Q: What does r²SCAN+rVV10 give for Cs3UPu2Se6 (C2/m)?
A: The plutonium 5f occupation number per atom is 5.3, the occupied Pu 5f band centre relative to the VBM is -1.15 eV, the selenium 4p occupation number per atom is 4.7 and the occupied Se 4p band centre relative to the VBM is -3.05 eV.

Task: estimate the r²SCAN+U result for AgNi(SO4)2 (C2/m).
Answer: silver 4d occupation number per atom 9.4, occupied Ag 4d band centre relative to the VBM -2.64 eV, nickel 3d occupation number per atom 8.2, occupied Ni 3d band centre relative to the VBM -2.85 eV, sulfur 3p occupation number per atom 1.2 and occupied S 3p band centre relative to the VBM -6.84 eV

Q: What does DFT (r2SCAN) give for CeIrIn2 (Cmcm)?
A: The cerium 5d occupation number per atom is 2.1, the DOS-weighted average of E − E_F over occupied Ce 5d states is -2.86 eV, the cerium 4f occupation number per atom is 1.2, the DOS-weighted average of E − E_F over occupied Ce 4f states is -0.34 eV, the iridium 5d occupation number per atom is 8.1 and the DOS-weighted average of E − E_F over occupied Ir 5d states is -2.59 eV.

Q: What does DFT (r2SCAN) give for LaPdAl4Ge2 (R-3m)?
A: The aluminum 3p occupation number per atom is 2.0, the DOS-weighted average of E − E_F over occupied Al 3p states is -3.81 eV, the germanium 4s occupation number per atom is 1.3, the DOS-weighted average of E − E_F over occupied Ge 4s states is -8.79 eV, the germanium 4p occupation number per atom is 3.1 and the DOS-weighted average of E − E_F over occupied Ge 4p states is -2.84 eV.

Task: estimate the r²SCAN+rVV10 result for CuMgIn2Te4 (I-42m).
Answer: copper 3d occupation number per atom 9.8, DOS-weighted average of E − E_F over occupied Cu 3d states -3.16 eV, indium 5s occupation number per atom 1.3, DOS-weighted average of E − E_F over occupied In 5s states -6.37 eV, indium 5p occupation number per atom 1.6 and tellurium 5s occupation number per atom 1.8

Q: What does DFT (r2SCAN) give for WN2 (Fd-3m)?
A: The tungsten 5d occupation number per atom is 3.4, the occupied W 5d band centre relative to the VBM is -4.03 eV, the nitrogen 2p occupation number per atom is 4.1 and the occupied N 2p band centre relative to the VBM is -2.84 eV.

Q: What does DFT (r2SCAN) give for BiScO3 (R-3)?
A: The oxygen 2p occupation number per atom is 5.0 and the occupied O 2p band centre relative to the VBM is -2.75 eV.

Q: What does r²SCAN+rVV10 give for C10H11N3O2 (P-1)?
A: The nitrogen 2p occupation number per atom is 2.9 and the occupied N 2p band centre relative to the VBM is -6.39 eV.

Task: estimate the DFT (r2SCAN) result for V6WRh (Cmmm).
Answer: vanadium 3d occupation number per atom 3.9, DOS-weighted average of E − E_F over occupied V 3d states -1.53 eV, tungsten 5d occupation number per atom 5.2, DOS-weighted average of E − E_F over occupied W 5d states -2.32 eV, rhodium 4d occupation number per atom 8.2 and DOS-weighted average of E − E_F over occupied Rh 4d states -3.72 eV

Task: estimate the DFT (r2SCAN) result for CrNi5Pd2 (I4/mmm).
Answer: chromium 3d occupation number per atom 5.1, DOS-weighted average of E − E_F over occupied Cr 3d states -2.08 eV, nickel 3d occupation number per atom 8.8, DOS-weighted average of E − E_F over occupied Ni 3d states -2.00 eV, palladium 4d occupation number per atom 9.3 and DOS-weighted average of E − E_F over occupied Pd 4d states -3.23 eV

Task: estimate the DFT (r2SCAN) result for Fr2TlNbO4 (I-4).
Answer: thallium 6s occupation number per atom 1.8, occupied Tl 6s band centre relative to the VBM -3.34 eV, thallium 6p occupation number per atom 0.6, occupied Tl 6p band centre relative to the VBM -2.80 eV, niobium 4d occupation number per atom 2.8 and occupied Nb 4d band centre relative to the VBM -2.84 eV

Q: What does DFT (r2SCAN) give for Sc5Rh2In4 (Pbam)?
A: The indium 5p occupation number per atom is 2.5 and the DOS-weighted average of E − E_F over occupied In 5p states is -2.48 eV.

Task: estimate the r²SCAN+U+rVV10 result for BiCrO4 (P2/c).
Answer: bismuth 6s occupation number per atom 1.7, DOS-weighted average of E − E_F over occupied Bi 6s states -9.29 eV, bismuth 6p occupation number per atom 1.2, DOS-weighted average of E − E_F over occupied Bi 6p states -5.65 eV, chromium 3d occupation number per atom 3.9 and DOS-weighted average of E − E_F over occupied Cr 3d states -5.13 eV

Q: What does DFT (r2SCAN) give for Er2SiO4S (Cmce)?
A: The erbium 5d occupation number per atom is 1.3, the occupied Er 5d band centre relative to the VBM is -4.69 eV, the silicon 3p occupation number per atom is 0.9, the occupied Si 3p band centre relative to the VBM is -6.70 eV, the oxygen 2p occupation number per atom is 5.0 and the occupied O 2p band centre relative to the VBM is -5.13 eV.

Task: estimate the DFT (r2SCAN) result for Zn3MnS4 (P-43m).
Answer: zinc 3d occupation number per atom 10, occupied Zn 3d band centre relative to the VBM -6.48 eV, manganese 3d occupation number per atom 5.3, occupied Mn 3d band centre relative to the VBM -2.38 eV, sulfur 3p occupation number per atom 5.2 and occupied S 3p band centre relative to the VBM -2.93 eV

Task: estimate the r²SCAN+rVV10 result for Tl2PbTe2 (R-3m).
Answer: thallium 6s occupation number per atom 1.7, occupied Tl 6s band centre relative to the VBM -5.66 eV, thallium 6p occupation number per atom 1.3, lead 6s occupation number per atom 1.9, occupied Pb 6s band centre relative to the VBM -7.94 eV and lead 6p occupation number per atom 1.8

Task: estimate the DFT (r2SCAN) result for Rh6In2N (Fm-3m).
Answer: rhodium 4d occupation number per atom 8.2, DOS-weighted average of E − E_F over occupied Rh 4d states -2.58 eV, indium 5s occupation number per atom 1.1, DOS-weighted average of E − E_F over occupied In 5s states -6.59 eV, indium 5p occupation number per atom 2.0 and DOS-weighted average of E − E_F over occupied In 5p states -3.72 eV

Task: estimate the DFT (r2SCAN) result for CaRhIrGe2 (I-4m2).
Answer: rhodium 4d occupation number per atom 8.4, DOS-weighted average of E − E_F over occupied Rh 4d states -3.02 eV, iridium 5d occupation number per atom 8.2, DOS-weighted average of E − E_F over occupied Ir 5d states -3.24 eV, germanium 4s occupation number per atom 1.5 and DOS-weighted average of E − E_F over occupied Ge 4s states -9.49 eV

Q: What does DFT (r2SCAN) give for PdAl3 (P21/m)?
A: The palladium 4d occupation number per atom is 9.3, the DOS-weighted average of E − E_F over occupied Pd 4d states is -4.97 eV, the aluminum 3p occupation number per atom is 2.1 and the DOS-weighted average of E − E_F over occupied Al 3p states is -4.59 eV.

Task: estimate the DFT (r2SCAN) result for PuIr4B4 (P42/n).
Answer: plutonium 6d occupation number per atom 2.2, DOS-weighted average of E − E_F over occupied Pu 6d states -4.21 eV, plutonium 5f occupation number per atom 5.4, DOS-weighted average of E − E_F over occupied Pu 5f states -1.04 eV, iridium 5d occupation number per atom 7.8 and DOS-weighted average of E − E_F over occupied Ir 5d states -4.13 eV

Q: What does r²SCAN+rVV10 give for C12H13NO4 (P-1)?
A: The carbon 2p occupation number per atom is 2.7, the occupied C 2p band centre relative to the VBM is -5.21 eV, the hydrogen 1s occupation number per atom is 0.7, the occupied H 1s band centre relative to the VBM is -5.82 eV, the oxygen 2p occupation number per atom is 4.4 and the occupied O 2p band centre relative to the VBM is -4.07 eV.

Task: estimate the r²SCAN+rVV10 result for Ag2HgGeSe4 (I-42m).
Answer: silver 4d occupation number per atom 9.8, DOS-weighted average of E − E_F over occupied Ag 4d states -3.49 eV, mercury 5d occupation number per atom 10, DOS-weighted average of E − E_F over occupied Hg 5d states -6.92 eV, germanium 4s occupation number per atom 1.3 and DOS-weighted average of E − E_F over occupied Ge 4s states -10.05 eV

Q: What does DFT (r2SCAN) give for Rb2KZrOF5 (I4mm)?
A: The oxygen 2p occupation number per atom is 5.0, the occupied O 2p band centre relative to the VBM is -0.17 eV, the fluorine 2p occupation number per atom is 5.7 and the occupied F 2p band centre relative to the VBM is -3.04 eV.

Q: What does DFT (r2SCAN) give for MnCu15Au4 (P4/mmm)?
A: The manganese 3d occupation number per atom is 5.6, the DOS-weighted average of E − E_F over occupied Mn 3d states is -3.35 eV, the copper 3d occupation number per atom is 9.8, the DOS-weighted average of E − E_F over occupied Cu 3d states is -2.85 eV, the gold 5d occupation number per atom is 9.7 and the DOS-weighted average of E − E_F over occupied Au 5d states is -5.28 eV.

Q: What does DFT (r2SCAN) give for MgNiCuIn (F-43m)?
A: The nickel 3d occupation number per atom is 9.1, the DOS-weighted average of E − E_F over occupied Ni 3d states is -1.54 eV, the copper 3d occupation number per atom is 9.8, the DOS-weighted average of E − E_F over occupied Cu 3d states is -3.43 eV, the indium 5s occupation number per atom is 1.4 and the DOS-weighted average of E − E_F over occupied In 5s states is -6.52 eV.

Q: What does DFT (r2SCAN) give for PdP2O6 (Pmna)?
A: The palladium 4d occupation number per atom is 8.5, the occupied Pd 4d band centre relative to the VBM is -1.23 eV, the phosphorus 3p occupation number per atom is 1.1, the occupied P 3p band centre relative to the VBM is -6.98 eV, the oxygen 2p occupation number per atom is 4.9 and the occupied O 2p band centre relative to the VBM is -4.46 eV.

Q: What does DFT (r2SCAN) give for Rb3TmY2O6 (C2/m)?
A: The oxygen 2p occupation number per atom is 5.1 and the occupied O 2p band centre relative to the VBM is -1.04 eV.

Q: What does DFT (r2SCAN) give for MnFeIr6 (P4/mmm)?
A: The manganese 3d occupation number per atom is 5.6, the DOS-weighted average of E − E_F over occupied Mn 3d states is -2.99 eV, the iron 3d occupation number per atom is 6.5, the DOS-weighted average of E − E_F over occupied Fe 3d states is -3.53 eV, the iridium 5d occupation number per atom is 7.9 and the DOS-weighted average of E − E_F over occupied Ir 5d states is -3.53 eV.

Q: What does DFT (r2SCAN) give for ZrRh3B (Pm-3m)?
A: The zirconium 4d occupation number per atom is 2.6, the DOS-weighted average of E − E_F over occupied Zr 4d states is -3.49 eV, the rhodium 4d occupation number per atom is 8.3, the DOS-weighted average of E − E_F over occupied Rh 4d states is -3.38 eV, the boron 2p occupation number per atom is 2.4 and the DOS-weighted average of E − E_F over occupied B 2p states is -5.29 eV.

Task: estimate the DFT (r2SCAN) result for Rb2SiP4O13 (P-1).
Answer: rubidium 4p occupation number per atom 6.0, occupied Rb 4p band centre relative to the VBM -7.82 eV, silicon 3p occupation number per atom 1.0, occupied Si 3p band centre relative to the VBM -7.06 eV, phosphorus 3p occupation number per atom 1.2 and occupied P 3p band centre relative to the VBM -5.72 eV

Q: What does DFT (r2SCAN) give for BaIn11Sn (C2/m)?
A: The tin 5s occupation number per atom is 1.5, the DOS-weighted average of E − E_F over occupied Sn 5s states is -6.62 eV, the tin 5p occupation number per atom is 2.5 and the DOS-weighted average of E − E_F over occupied Sn 5p states is -3.03 eV.

Task: estimate the DFT (r2SCAN) result for HfTa3C4 (Pm-3m).
Answer: hafnium 5d occupation number per atom 2.9, tantalum 5d occupation number per atom 3.6, carbon 2p occupation number per atom 3.4 and DOS-weighted average of E − E_F over occupied C 2p states -4.64 eV